Relaxed structures from a DFT study of a Ga dangling bond (backed by three N) near the interface of SiO2 on the polar faces of Al0.25Ga0.75N

They can include metastable forms and reference structures, such as a clean host or a free molecule. Learned potentials proposed many of the starting structures, and made any amorphous part.

A reaction's end (Al20ClGa59H7N75O74Si33), relaxed in r2SCAN:
269
Lattice="11.4786 0 0 -0.4415 11.4701 0 0.8757 -0.6175 24.9292" pbc="T T T"
N 2.261 8.82 0.425
N 8.458 7.161 0.482
N 4.588 11.038 0.557
N 9.365 4.136 0.657
N 6.209 4.873 0.723
N 3.265 5.696 0.687
N 0.124 6.423 0.672
N 5.39 7.911 0.655
N 7.187 1.882 0.85
N 0.999 3.371 0.822
N 10.713 9.539 0.824
N 7.744 10.304 0.821
N 1.833 0.387 0.854
N 10.336 1.116 0.913
N 4.095 2.677 0.936
Ga 7.996 5.384 1.235
Ga 1.886 7.005 1.235
Ga 10.257 7.687 1.212
Ga 4.06 9.276 1.187
Ga 6.75 0.063 1.328
Ga 3.706 0.825 1.277
Ga 11.118 4.675 1.308
Ga 7.18 8.495 1.288
Al 1.01 10.039 1.263
Al 0.556 1.636 1.441
Ga 8.973 2.373 1.386
Ga 2.749 3.955 1.401
Al 4.986 6.153 1.35
Al 9.447 10.834 1.411
Ga 5.872 3.149 1.48
N 7.995 5.419 3.22
N 1.938 6.979 3.22
N 10.237 7.69 3.188
N 7.119 8.457 3.233
N 4.071 9.198 3.187
N 1.062 9.953 3.177
N 6.731 0.063 3.279
N 3.689 0.827 3.254
N 0.588 1.622 3.302
N 8.932 2.383 3.329
N 2.77 3.968 3.335
N 11.131 4.66 3.253
N 4.971 6.19 3.251
N 9.404 10.77 3.286
N 5.868 3.181 3.392
Ga 1.914 0.303 3.845
Ga 0.13 6.448 3.842
Al 5.382 7.959 3.841
Al 2.348 8.726 3.844
Ga 10.74 9.471 3.835
Ga 10.285 1.102 3.901
Ga 7.166 1.849 3.944
Ga 4.081 2.623 3.925
Ga 0.995 3.413 3.927
Ga 9.356 4.187 3.905
Al 6.28 4.948 3.905
Al 3.228 5.716 3.883
Ga 8.473 7.191 3.863
Ga 7.616 10.246 3.885
Ga 4.528 10.991 3.893
N 1.901 0.309 5.789
N 10.276 1.09 5.837
N 6.286 4.936 5.802
N 3.199 5.713 5.782
N 0.153 6.406 5.81
N 8.476 7.204 5.814
N 5.371 7.989 5.752
N 2.373 8.694 5.759
N 10.727 9.473 5.786
N 7.569 10.274 5.843
N 7.145 1.81 5.88
N 4.073 2.61 5.868
N 0.958 3.414 5.858
N 9.406 4.19 5.854
N 4.548 10.97 5.863
Al 6.712 0.058 6.447
Ga 0.583 1.591 6.434
Ga 8.933 2.377 6.425
Al 11.148 4.662 6.446
Al 1.894 6.943 6.385
Ga 10.264 7.68 6.405
Al 4.095 9.211 6.434
Ga 1.036 9.985 6.389
Ga 9.376 10.756 6.391
Ga 3.655 0.805 6.468
Ga 5.849 3.154 6.481
Ga 2.745 3.924 6.45
Ga 8.037 5.426 6.506
Ga 4.968 6.209 6.491
Ga 7.13 8.462 6.458
N 6.702 0.078 8.341
N 8.924 2.37 8.345
N 11.15 4.623 8.338
N 1.899 6.913 8.266
N 10.236 7.683 8.348
N 4.132 9.177 8.348
N 1.044 10.031 8.334
N 9.366 10.752 8.336
N 3.618 0.834 8.44
N 0.614 1.534 8.38
N 5.815 3.185 8.442
N 2.776 3.869 8.385
N 7.092 8.425 8.43
N 7.992 5.402 8.469
N 5.022 6.202 8.475
Ga 10.269 1.107 8.89
Ga 0.134 6.422 8.94
Ga 2.327 8.682 8.943
Ga 10.744 9.476 8.865
Ga 7.568 10.235 8.923
Al 1.886 0.283 9.001
Ga 7.163 1.873 9.01
Al 4.072 2.63 8.957
Ga 1.004 3.346 9.031
Ga 9.38 4.135 9.026
Ga 3.222 5.657 9.042
Ga 4.519 10.978 9.002
Al 6.269 4.913 9.137
Ga 8.476 7.195 9.075
Al 5.376 7.954 9.138
N 10.259 1.104 10.817
N 4.049 2.625 10.817
N 2.301 8.626 10.847
N 10.738 9.515 10.792
N 0.153 6.449 10.859
N 7.601 10.246 10.863
N 1.877 0.258 10.961
N 7.229 1.87 10.952
N 0.957 3.247 10.987
N 9.393 4.053 10.952
N 3.189 5.648 10.967
N 4.509 10.96 11.004
N 6.283 4.892 11.097
N 8.514 7.21 11.066
N 5.324 8.03 11.128
Ga 9.385 10.775 11.113
Ga 3.675 0.859 11.343
Ga 6.743 0.093 11.526
Al 0.507 1.469 11.532
Ga 11.171 4.64 11.501
Al 1.883 6.891 11.533
Ga 10.339 7.738 11.488
Al 8.976 2.31 11.564
Ga 5.798 3.043 11.608
Ga 1.04 9.888 11.584
Ga 2.729 3.858 11.659
Ga 8.114 5.356 11.686
Ga 7.171 8.508 11.685
Al 3.888 9.256 11.662
Ga 4.909 6.17 11.818
O 5.285 2.122 13.145
O 2.888 9.634 13.132
O 11.655 0.855 13.152
H 2.748 3.76 13.186
O 11.325 5.133 13.243
O 2.037 6.972 13.231
O 7.086 -0.013 13.29
O 9.267 2.013 13.273
O 8.654 5.27 13.412
Cl 11.187 8.805 13.471
O 7.571 8.931 13.456
O 5.055 6.123 13.651
H 1.584 6.307 13.756
Si 10.346 1.13 14.04
Si 7.389 10.36 14.142
Si 10.051 5.253 14.204
O 9.098 11 14.238
H 9.762 10.266 14.273
Si 5.359 2.444 14.725
Si 3.11 9.383 14.744
O 6.505 3.598 14.895
O 4.118 10.612 15.016
Si 4.341 6.472 15.058
O 3.861 8.012 15.061
O 3.864 2.886 15.181
O 10.118 6.595 15.154
O 10.203 4.041 15.258
O 3.1 5.424 15.341
O 10.808 1.566 15.511
O 6.725 10.397 15.603
O 5.84 1.246 15.711
O 1.271 3.425 15.697
O 1.846 9.495 15.775
Si 2.822 3.912 15.862
Si 5.739 -0.342 15.962
Si 11.207 3.07 16.043
O 7.896 5.59 16.035
Si 7.267 4.085 16.227
O 5.299 6.446 16.408
Si 9.049 6.711 16.352
O 8.692 8.307 16.539
O 10.928 9.732 16.689
O 8.306 2.985 16.804
Si 0.995 9.429 17.155
O 3.112 3.863 17.433
O 6.144 4.209 17.396
Si 9.492 9.435 17.405
O 4.89 10.71 17.452
O 10.792 3.124 17.616
O 8.601 10.771 17.667
Si 5.75 5.729 17.8
O 9.619 6.273 17.808
O 1.07 7.989 17.942
Si 9.243 2.985 18.136
O 1.492 10.582 18.213
O 7.065 6.307 18.606
Si 3.221 4.683 18.799
O 4.511 5.669 18.831
O 9.075 1.607 18.946
O 9.89 8.93 18.891
Si 5.431 -0.343 19.005
Si 8.538 0.092 19.022
O 1.917 5.623 18.962
Si 8.586 5.818 18.984
O 8.768 4.206 19.104
O 6.961 0.082 19.234
O 4.536 0.994 19.219
Si 1.448 7.132 19.29
Si 1.724 -0.32 19.735
O 2.1 1.24 19.935
O 3.393 3.509 19.883
O 4.535 9.811 19.857
O 2.682 7.9 19.993
Si 3.569 1.928 20.136
Si 10.006 9.862 20.223
O 11.229 10.904 20.152
O 11.685 6.919 20.333
O 8.696 10.787 20.319
O 9.03 6.52 20.36
Si 3.322 9.184 20.734
O 2.193 10.344 20.801
Si 10.302 7.158 21.125
O 10.161 8.754 21.368
O 4.252 1.931 21.596
O 5.774 -0.229 22.064
O 3.645 8.714 22.264
Si 5.209 1.159 22.617
O 10.18 6.483 22.63
O 6.148 8.623 23.122
O 5.343 4.192 23.191
O 1.56 7.285 23.195
O 8.763 4.095 23.345
O 11.473 4.231 23.259
O 2.735 4.687 23.309
O 6.407 1.931 23.397
O 10.16 1.892 23.356
O 7.398 6.246 23.369
O 8.174 -0.573 23.544
O 1.525 0.867 23.477
O 4.662 6.601 23.507
O 8.72 8.321 23.536
Si 2.673 8.373 23.537
Ga 5.987 10.359 23.493
Ga 1.165 5.551 23.646
O 10.31 10.343 23.613
O 4.112 0.587 23.75
Ga 7.002 3.715 23.71
Si 8.953 6.739 23.672
O 1.933 9.837 23.661
Si 10.184 3.439 23.768
Si 4.185 5.064 23.811
Si 6.137 7.222 23.804
Ga 11.256 0.585 23.863
Si 2.675 -0.086 24.024
Si 8.834 9.847 23.98
H 1.904 2.737 24.725
H 11.537 9.016 24.732
H 8.023 1.238 24.753
H 5.08 2.112 24.854

A reaction's end (Al20ClGa59H7N75O74Si33), relaxed in r2SCAN:
269
Lattice="11.4786 0 0 -0.4415 11.4701 0 0.8757 -0.6175 24.9292" pbc="T T T"
N 2.255 8.837 0.436
N 8.453 7.177 0.482
N 4.578 11.051 0.567
N 9.355 4.154 0.662
N 6.199 4.892 0.729
N 3.252 5.715 0.696
N 0.115 6.444 0.676
N 5.383 7.925 0.664
N 0.987 3.392 0.825
N 10.708 9.561 0.821
N 7.737 10.314 0.813
N 1.826 0.409 0.851
N 10.327 1.133 0.908
N 7.175 1.898 0.85
N 4.084 2.698 0.944
Ga 7.985 5.405 1.236
Ga 1.875 7.027 1.242
Ga 10.248 7.711 1.211
Ga 4.052 9.291 1.201
Ga 6.747 0.078 1.328
Ga 3.695 0.845 1.283
Ga 11.107 4.697 1.312
Ga 7.172 8.511 1.292
Al 1.001 10.064 1.266
Al 0.545 1.655 1.438
Ga 8.962 2.388 1.378
Ga 2.736 3.976 1.406
Al 4.975 6.172 1.357
Al 9.436 10.853 1.407
Ga 5.862 3.168 1.484
N 7.974 5.452 3.219
N 1.92 7.018 3.225
N 10.22 7.726 3.187
N 7.1 8.488 3.237
N 4.054 9.227 3.198
N 1.045 9.988 3.178
N 6.716 0.09 3.279
N 3.67 0.858 3.262
N 0.572 1.649 3.3
N 8.914 2.407 3.32
N 2.753 4.004 3.337
N 11.114 4.693 3.259
N 4.952 6.224 3.255
N 9.386 10.799 3.281
N 5.851 3.212 3.396
Ga 0.112 6.488 3.841
Ga 10.726 9.508 3.835
Ga 1.895 0.331 3.856
Ga 10.265 1.129 3.896
Ga 7.149 1.877 3.941
Ga 4.062 2.658 3.925
Ga 0.98 3.441 3.919
Ga 9.33 4.213 3.889
Al 6.257 4.983 3.905
Al 3.208 5.755 3.883
Ga 8.457 7.225 3.861
Al 5.365 7.991 3.853
Al 2.327 8.766 3.853
Ga 7.603 10.277 3.889
Ga 4.513 11.023 3.897
N 1.873 0.346 5.803
N 10.249 1.125 5.83
N 0.941 3.453 5.849
N 9.366 4.222 5.833
N 6.25 4.985 5.802
N 3.171 5.771 5.78
N 0.129 6.462 5.812
N 8.454 7.251 5.81
N 5.345 8.032 5.768
N 2.343 8.752 5.771
N 10.71 9.524 5.781
N 7.553 10.314 5.845
N 7.12 1.846 5.877
N 4.045 2.661 5.867
N 4.525 11.013 5.866
Al 6.693 0.094 6.449
Ga 0.547 1.632 6.431
Ga 8.908 2.406 6.42
Ga 2.725 3.988 6.441
Al 11.112 4.703 6.39
Al 1.876 7.005 6.39
Ga 10.234 7.748 6.405
Al 4.066 9.258 6.445
Ga 0.999 10.028 6.429
Ga 9.361 10.793 6.406
Ga 3.631 0.854 6.461
Ga 5.827 3.196 6.468
Ga 8.006 5.474 6.484
Ga 4.931 6.254 6.509
Ga 7.11 8.509 6.468
N 6.68 0.114 8.34
N 8.891 2.395 8.344
N 11.098 4.668 8.257
N 1.88 7.002 8.276
N 10.203 7.768 8.345
N 9.353 10.789 8.344
N 3.589 0.906 8.426
N 0.563 1.594 8.379
N 5.788 3.238 8.425
N 2.754 3.97 8.382
N 7.951 5.458 8.44
N 7.074 8.479 8.437
N 4.097 9.231 8.36
N 0.991 10.092 8.39
N 4.967 6.253 8.51
Ga 0.089 6.464 8.827
Ga 10.222 1.12 8.925
Al 4.04 2.708 8.935
Ga 0.969 3.431 8.942
Al 1.859 0.366 8.99
Ga 7.119 1.911 8.991
Ga 9.337 4.184 8.958
Ga 2.299 8.767 8.996
Ga 10.69 9.538 8.985
Ga 7.571 10.29 8.956
Ga 4.486 11.038 8.992
Al 6.236 4.961 9.122
Ga 3.155 5.753 9.11
Ga 8.458 7.239 9.069
Al 5.361 8.014 9.136
N 11.578 6.437 10.694
N 4.008 2.74 10.791
N 1.834 0.415 10.931
N 10.214 1.14 10.864
N 7.168 1.908 10.936
N 0.932 3.373 10.871
N 9.34 4.113 10.871
N 2.274 8.761 10.93
N 7.59 10.306 10.871
N 10.676 9.553 10.967
N 4.449 11.032 10.973
N 6.242 4.938 11.08
N 3.06 5.808 11.12
N 8.521 7.232 11.059
N 5.337 8.077 11.107
Ga 3.656 0.966 11.331
Al 0.47 1.651 11.365
Ga 11.113 4.691 11.394
Ga 9.327 10.828 11.442
Ga 6.686 0.121 11.509
Al 8.904 2.399 11.486
Al 1.66 7.062 11.533
Ga 10.376 7.707 11.49
Ga 5.752 3.091 11.595
Ga 0.984 10.056 11.606
Ga 2.659 3.932 11.656
Ga 8.082 5.398 11.658
Ga 7.19 8.55 11.665
Al 3.943 9.313 11.693
Ga 4.898 6.24 11.792
O 0.493 7.705 12.817
O 5.193 2.073 13.085
O 11.617 1.501 13.16
O 9.122 2.282 13.22
H 2.638 3.637 13.16
O 11.307 5.069 13.158
O 6.878 -0.201 13.263
O 3.332 9.499 13.314
O 8.637 5.232 13.378
O 7.75 8.936 13.392
O 9.528 -0.269 13.601
H 0.777 0.859 13.586
O 5.072 6.102 13.614
H 0.408 7.537 13.762
Cl 0.624 10.452 13.766
Si 10.101 1.272 13.94
Si 7.576 10.418 13.984
Si 10.05 5.198 14.14
Si 5.313 2.208 14.698
O 6.449 3.375 14.938
Si 3.349 9.112 14.889
Si 4.281 6.232 15.013
O 3.304 7.51 14.972
O 10.124 6.57 15.068
O 10.248 4.026 15.239
O 3.192 5.033 15.175
O 3.817 2.523 15.259
O 4.769 9.694 15.349
O 5.727 0.886 15.517
O 10.587 1.495 15.452
O 7.212 10.549 15.554
O 1.25 3.139 15.675
Si 2.802 3.626 15.85
Si 11.153 2.957 16.011
O 7.912 5.51 15.979
O 2.173 9.525 15.967
Si 5.657 10.862 15.989
Si 7.257 4 16.195
O 5.261 6.394 16.333
Si 9.081 6.653 16.308
O 8.807 8.254 16.583
O 11.086 9.669 16.728
O 8.299 2.917 16.806
Si 1.156 9.393 17.227
O 3.039 3.796 17.419
O 6.136 4.178 17.356
Si 9.631 9.386 17.437
O 5.353 10.699 17.546
O 10.781 3.041 17.587
Si 5.767 5.708 17.735
O 9.655 6.16 17.746
O 8.713 10.699 17.776
O 1.189 7.935 17.986
Si 9.242 2.928 18.14
O 1.604 10.547 18.294
O 7.096 6.279 18.528
O 4.522 5.66 18.749
Si 3.263 4.632 18.764
Si 8.613 5.774 18.939
O 10.053 8.893 18.928
O 9.123 1.567 18.976
O 1.977 5.567 19.024
Si 5.615 -0.397 19.094
Si 8.654 0.033 19.128
O 8.764 4.16 19.091
O 4.651 0.908 19.224
Si 1.519 7.08 19.346
O 7.102 0.037 19.505
Si 1.847 -0.33 19.795
O 3.561 3.467 19.823
O 2.206 1.24 19.93
O 4.633 9.731 19.865
Si 3.693 1.89 20.11
O 2.718 7.879 20.076
O 11.372 10.863 20.248
O 9.068 6.502 20.3
Si 10.156 9.814 20.271
O 11.731 6.831 20.351
O 8.866 10.755 20.408
Si 3.413 9.162 20.777
O 2.35 10.378 20.859
Si 10.337 7.098 21.115
O 10.267 8.688 21.4
O 4.338 1.936 21.58
O 5.759 -0.254 22.095
O 3.695 8.704 22.318
Si 5.237 1.155 22.638
O 10.157 6.432 22.617
O 6.182 8.62 23.129
O 5.327 4.166 23.22
O 1.561 7.302 23.206
O 11.479 4.233 23.273
O 2.731 4.7 23.311
O 6.438 1.92 23.415
O 10.154 1.905 23.359
O 8.757 4.099 23.35
O 7.399 6.248 23.38
O 8.17 -0.568 23.545
O 1.521 0.881 23.471
O 4.676 6.593 23.51
O 8.751 8.326 23.519
Ga 5.988 10.347 23.519
Si 2.675 8.387 23.556
O 10.308 10.357 23.604
Ga 7 3.716 23.72
Ga 1.163 5.565 23.651
Si 8.955 6.742 23.669
O 1.943 9.856 23.657
O 4.106 0.627 23.756
Si 10.18 3.45 23.774
Si 4.181 5.066 23.822
Si 6.141 7.223 23.815
Ga 11.253 0.597 23.856
Si 2.676 -0.064 24.02
Si 8.835 9.853 23.97
H 1.891 2.762 24.728
H 11.532 9.039 24.729
H 8 1.256 24.754
H 5.058 2.135 24.862

A reaction's end (Al20ClGa59H7N75O74Si33), relaxed in r2SCAN:
269
Lattice="11.4786 0 0 -0.4415 11.4701 0 0.8757 -0.6175 24.9292" pbc="T T T"
N 2.255 8.838 0.417
N 8.453 7.181 0.482
N 4.58 11.052 0.554
N 9.356 4.155 0.652
N 6.202 4.892 0.714
N 3.254 5.716 0.682
N 0.114 6.443 0.665
N 5.386 7.926 0.651
N 1.825 0.405 0.843
N 7.178 1.899 0.836
N 0.988 3.391 0.814
N 10.71 9.558 0.812
N 7.739 10.315 0.805
N 10.329 1.133 0.902
N 4.086 2.698 0.93
Ga 7.987 5.404 1.228
Ga 1.876 7.026 1.227
Ga 10.251 7.709 1.205
Ga 4.052 9.29 1.181
Ga 6.748 0.079 1.312
Ga 3.696 0.844 1.267
Ga 11.109 4.696 1.301
Al 4.977 6.171 1.342
Ga 7.173 8.512 1.283
Al 1.004 10.059 1.256
Al 0.548 1.655 1.431
Ga 8.964 2.39 1.371
Ga 2.738 3.976 1.392
Al 9.44 10.851 1.398
Ga 5.865 3.168 1.468
N 3.675 0.853 3.248
N 11.119 4.69 3.248
N 7.983 5.448 3.214
N 4.957 6.217 3.242
N 1.923 7.01 3.216
N 10.225 7.719 3.182
N 7.107 8.483 3.227
N 4.057 9.223 3.184
N 1.05 9.981 3.171
N 6.723 0.088 3.264
N 0.578 1.647 3.293
N 8.92 2.407 3.314
N 2.756 3.999 3.325
N 9.393 10.793 3.272
N 5.858 3.207 3.379
Ga 1.9 0.328 3.841
Ga 0.115 6.48 3.837
Al 5.372 7.985 3.832
Al 2.332 8.756 3.841
Ga 10.729 9.499 3.828
Ga 10.271 1.126 3.884
Ga 7.155 1.874 3.93
Ga 4.069 2.655 3.908
Ga 0.982 3.442 3.914
Ga 9.342 4.211 3.89
Al 6.265 4.975 3.89
Al 3.212 5.748 3.872
Ga 8.463 7.221 3.858
Ga 7.607 10.274 3.875
Ga 4.521 11.019 3.878
N 5.356 8.023 5.743
N 1.881 0.339 5.792
N 10.257 1.117 5.817
N 4.056 2.653 5.849
N 0.941 3.453 5.845
N 9.386 4.218 5.838
N 6.263 4.972 5.785
N 3.177 5.755 5.773
N 0.131 6.45 5.81
N 8.463 7.244 5.811
N 2.349 8.735 5.765
N 10.714 9.509 5.779
N 7.56 10.308 5.829
N 4.539 11.006 5.848
N 7.13 1.841 5.866
Al 6.706 0.089 6.441
Ga 3.647 0.847 6.436
Ga 0.552 1.631 6.415
Ga 8.919 2.402 6.413
Ga 2.73 3.965 6.434
Al 11.126 4.702 6.423
Al 1.873 6.981 6.382
Ga 10.245 7.73 6.416
Al 4.082 9.249 6.413
Ga 1.005 10.02 6.405
Ga 9.364 10.787 6.389
Ga 5.836 3.187 6.461
Ga 8.015 5.461 6.477
Ga 4.947 6.245 6.48
Ga 7.115 8.506 6.454
N 6.699 0.108 8.335
N 8.91 2.391 8.332
N 11.122 4.676 8.31
N 1.872 6.96 8.272
N 4.115 9.22 8.325
N 9.358 10.782 8.323
N 3.613 0.891 8.401
N 0.574 1.589 8.357
N 5.8 3.224 8.419
N 2.76 3.926 8.373
N 7.959 5.438 8.43
N 10.208 7.748 8.37
N 7.072 8.48 8.422
N 1.002 10.077 8.378
N 4.991 6.243 8.469
Al 1.877 0.373 8.932
Ga 10.237 1.111 8.922
Al 4.058 2.684 8.934
Ga 0.093 6.467 8.923
Ga 2.328 8.728 8.91
Ga 7.146 1.908 8.994
Ga 0.979 3.399 8.991
Ga 9.346 4.171 8.976
Ga 3.196 5.706 9.05
Ga 10.681 9.538 8.951
Ga 7.587 10.283 8.963
Ga 4.506 11.024 8.97
Al 6.244 4.949 9.112
Ga 8.431 7.224 9.051
Al 5.362 7.999 9.119
N 10.232 1.122 10.828
N 4.029 2.697 10.796
N 11.58 6.495 10.846
N 2.303 8.699 10.846
N 1.878 0.378 10.876
N 7.206 1.91 10.938
N 0.94 3.316 10.934
N 9.347 4.106 10.887
N 7.618 10.291 10.88
N 3.136 5.733 11.004
N 8.445 7.22 11.021
N 10.698 9.565 10.956
N 4.475 11.007 10.954
N 6.24 4.928 11.069
N 5.304 8.066 11.094
Ga 3.683 0.929 11.307
Ga 1.038 10.035 11.275
Ga 11.12 4.662 11.444
Ga 6.715 0.124 11.492
Al 0.482 1.554 11.486
Al 8.961 2.37 11.524
Al 1.811 6.971 11.47
Ga 10.235 7.734 11.483
Ga 9.345 10.848 11.502
Ga 5.78 3.083 11.598
Ga 2.691 3.907 11.653
Ga 8.067 5.375 11.657
Ga 7.139 8.549 11.661
Al 3.925 9.308 11.675
Ga 4.905 6.218 11.801
O 11.699 0.95 13.096
O 5.268 2.151 13.126
O 9.317 2.185 13.221
H 2.721 3.79 13.177
O 11.171 4.962 13.209
O 3.105 9.563 13.216
O 6.864 -0.117 13.254
O 10.394 8.245 13.347
O 8.524 5.219 13.409
O 7.543 8.918 13.421
O 5.017 6.151 13.634
Cl 1.571 7.082 13.598
H 11.344 8.087 13.584
O 9.051 11.087 13.659
Si 10.307 1.114 13.907
Si 7.48 10.42 13.999
H 9.951 7.688 14.056
Si 9.928 5.109 14.184
Si 5.347 2.398 14.723
Si 3.234 9.328 14.832
O 6.464 3.574 14.944
Si 4.395 6.392 15.109
O 10.007 6.52 15.106
O 3.832 2.762 15.185
O 3.858 7.907 15.213
O 4.277 10.485 15.184
O 10.15 4.002 15.326
O 10.725 1.486 15.424
O 3.182 5.312 15.357
O 6.983 10.509 15.538
O 5.887 1.218 15.688
O 1.244 3.344 15.652
O 1.883 9.48 15.763
Si 2.801 3.813 15.85
Si 5.955 -0.366 15.976
Si 11.178 2.961 15.997
O 7.908 5.47 16.105
Si 7.258 3.968 16.289
O 5.401 6.342 16.413
Si 9.027 6.621 16.402
O 8.7 8.217 16.595
O 10.938 9.655 16.699
O 8.295 2.86 16.853
Si 1.022 9.394 17.141
O 3.066 3.778 17.428
Si 9.508 9.367 17.438
O 6.156 4.103 17.475
O 5.236 10.703 17.502
O 10.814 2.988 17.585
Si 5.796 5.644 17.832
O 9.668 6.186 17.822
O 8.597 10.681 17.76
O 1.112 7.956 17.94
Si 9.284 2.88 18.153
O 1.525 10.556 18.183
O 7.115 6.209 18.647
Si 3.23 4.63 18.77
O 4.514 5.628 18.803
O 1.94 5.584 18.942
O 9.941 8.86 18.919
O 9.156 1.527 19.005
Si 8.646 5.728 19.012
Si 5.543 -0.366 19.051
Si 8.589 0.026 19.123
O 8.837 4.119 19.117
O 4.58 0.937 19.191
Si 1.492 7.094 19.285
O 7.029 0.093 19.449
Si 1.77 -0.35 19.704
O 4.588 9.769 19.844
O 2.141 1.212 19.898
O 3.442 3.47 19.859
O 2.726 7.863 19.988
Si 3.614 1.888 20.099
O 11.282 10.861 20.136
Si 10.081 9.8 20.243
O 11.742 6.855 20.343
O 9.095 6.449 20.377
O 8.77 10.71 20.4
Si 3.365 9.156 20.718
O 2.245 10.322 20.769
Si 10.364 7.104 21.138
O 10.261 8.698 21.389
O 4.282 1.91 21.564
O 5.75 -0.249 22.079
O 3.658 8.701 22.26
Si 5.216 1.158 22.614
O 10.207 6.461 22.657
O 6.163 8.627 23.116
O 5.328 4.179 23.2
O 1.551 7.303 23.194
O 8.759 4.103 23.336
O 11.484 4.22 23.261
O 2.728 4.708 23.302
O 6.421 1.93 23.384
O 10.145 1.901 23.356
O 7.407 6.254 23.368
O 8.168 -0.564 23.539
O 1.519 0.884 23.466
O 4.675 6.601 23.497
O 8.739 8.331 23.511
Si 2.669 8.389 23.525
Ga 5.986 10.356 23.5
Ga 1.154 5.566 23.638
O 1.945 9.86 23.638
O 10.308 10.357 23.598
Ga 6.999 3.719 23.7
Si 8.962 6.75 23.67
O 4.105 0.626 23.751
Si 10.179 3.448 23.762
Si 4.18 5.074 23.806
Si 6.143 7.227 23.799
Ga 11.252 0.598 23.85
Si 2.673 -0.063 24.012
Si 8.833 9.857 23.962
H 8.012 1.256 24.739
H 1.891 2.76 24.718
H 11.534 9.032 24.72
H 5.061 2.134 24.847
